Simulation summary

cubic BP, substitutional bismuth on the boron site; DD-RSH-CAM; Bi–P nearest-neighbour bond length for charge +2 2.37 Å; Bi displacement from the ideal lattice site, charge state +2 0.09 Å; Bi–P nearest-neighbour bond length for charge +1 2.40 Å; Bi displacement from the ideal lattice site, charge state +1 0.11 Å; Bi–P nearest-neighbour bond length for charge 0 2.43 Å; Bi displacement from the ideal lattice site, charge state 0 0.37 Å